Calculated properties

amorphous InZnO_x (In/Zn = 5/1), In atom (bonded to 6 O; 3.77 Å from the defect) at an O vacancy (charge +2; the missing O was bonded to 4 In; nearest metals In at 2.3 Å, In at 2.5 Å, In at 2.6 Å, In at 2.7 Å and Zn at 3.2 Å) by r²SCAN (remark: such values missed their lab check, which had only other elements; a learned potential made the glass; the sign means little, as η is near 1) => quadrupole coupling C_Q of ¹¹⁵In 170 MHz, field-gradient asymmetry η 0.95
a-SiCN:H with 39 at.% H (modeled as Si36N22C28H54), reaction Si-H + H2 → Si-H + H2 of one molecule with one Si-H bond, at one 1.49 Å Si–H bond selected for a low transition-state energy, attacked Si coordinated by 1 H, 2 N and 1 C, leaving H by 1 Si by r2SCAN+rVV10 (remark: the glass is a bond-switching model; other bonds change too; rough, as the saddle's unstable mode wasn't resolved) => zero-point correction to the transition-state energy (relative to the free gas and the empty glass) 0.06 eV
a-InGaZnO4, O atom (bonded to 1 Ga and 3 Zn; 2.65 Å from the defect) at an O vacancy holding one H (charge -1; as H on metal; the missing O was bonded to 2 In and 2 Zn; nearest metals Zn at 1.6 Å, Zn at 2.2 Å, In at 2.3 Å, In at 2.6 Å and Zn at 3.1 Å) by r²SCAN (remark: not checked against measurements; a learned potential made the glass; it may ionize in a larger cell; metals trap two of the electrons, and in HSE06 such forms are almost never as stable as charge +1; includes a lasting rearrangement of the glass; without the cell's charged background, about 0.2 eV higher per unit of positive charge; with the core hole its sign may differ) => initial-state O 1s binding-energy shift (relative to its element's mean in the defect-free film) 0.72 eV, initial-state O 1s binding-energy shift (relative to the same atom without the defect) 0.12 eV
gas-phase dissociative ionization e⁻ + W(O)Me → WMe + O⁺ + 2 e⁻ by CCSD(T)//ωB97X-D3(BJ) (remark: not checked against measurements; a large triples correction) => thermochemical threshold energy at 0 K 20.84 eV
gas-phase reaction TaF5 + H2S → TaF4(SH) + HF by transition-state theory on r2SCAN-D4//PBE0-D3(BJ) (remark: not checked against measurements; the saddle lies below the separated products; the barrier from the reactants' complex may be much higher) => log10 of the rate per molecule in s⁻¹ under 100 Pa of the co-reactant (200 °C) -0.5, log10 of the rate per molecule in s⁻¹ under 100 Pa of the co-reactant (300 °C) 0.2, log10 of the rate per molecule in s⁻¹ under 100 Pa of the co-reactant (400 °C) 0.6
3C-SiC, substitutional W impurity at the Si site (WSi), defect charge +2, concentration 1e20 cm⁻³, carrier-phonon scattering not included by r2SCAN + T-matrix and Boltzmann transport (remark: this method missed its lab check on dopants that give free carriers; the defect's scattering is probably a little low) => lattice thermal conductivity at 200 K 190 W/(m K), lattice thermal conductivity at 400 K 133 W/(m K), lattice thermal conductivity at 600 K 103 W/(m K)
adsorbed CH3CH(CH2)CH3 on the Al/Co-terminated (110) surface of CoAl, simulation cell of 0.91 nm² in the surface plane by rev-vdW-DF2 => work function (1.1 per nm²) 4.35 eV, mean Bader charge per adsorbate (1.1 per nm²) -0.59 e, work function (2.2 per nm²) 3.95 eV, mean Bader charge per adsorbate (2.2 per nm²) -0.61 e, work function (3.3 per nm²) 3.73 eV, mean Bader charge per adsorbate (3.3 per nm²) -0.64 e
SiHBrI⁺ → I⁺ + SiHBr in the gas phase by ωB97M-V//ωB97X-D3(BJ) (remark: not checked against measurements) => dissociation energy at 0 K 4.60 eV